DFT results

With r2SCAN+rVV10, we obtain for the reaction Ru(EtCp)2 → C14H17Ru* + H* (by C-H scission; Ru(EtCp)2 = bis(ethylcyclopentadienyl)ruthenium) at a full inhibitor layer of methanesulfonic acid (bound by MeSO3H → CH3SO3* + ½ H2; 5.7 per nm²), less one molecule per cell, on Ru(0001) (clean surface) (cell footprint 1.57 nm²) a qB(reacting Ru, TS) from Bader charge analysis of 0.16 e, a qB(reacting C, TS) from Bader charge analysis of -0.19 e and a qB(reacting H, TS) from Bader charge analysis of -0.09 e.